Computed values

We ran r2SCAN meta-GGA on the (100) face of tantalum monoxide (TaO) (Pm-3m) and found that its surface formation energy is 1.81 J m⁻².
When the (221) face of Fe3In (Pm-3m) is calculated with r2SCAN meta-GGA, the surface formation energy is 1.65 J m⁻².
We ran r2SCAN meta-GGA on the (0001) face of Cu17Sc2 (R-3m) and found that its surface formation energy is 1.54 J m⁻².
When the (01-12) face of Dy3Se2 (R-3m) is calculated with r2SCAN+rVV10, the surface formation energy is 1.11 J m⁻².
When the (10-11) face of B8 magnesium telluride is calculated with r2SCAN+rVV10, the surface formation energy is 0.57 J m⁻².
When the (010) face of orthorhombic perovskite lead zirconate (Pbam) is calculated with r2SCAN meta-GGA, the surface formation energy is 1.08 J m⁻².
When the (100) face of calcium gallogermanate (Ca3Ga2Ge4O14) (C2) is calculated with r2SCAN meta-GGA, the surface formation energy is 0.92 J m⁻².
We ran r2SCAN meta-GGA on the (103) face of Mn2Si2Y (I4/mmm) and found that its surface formation energy is 1.54 J m⁻².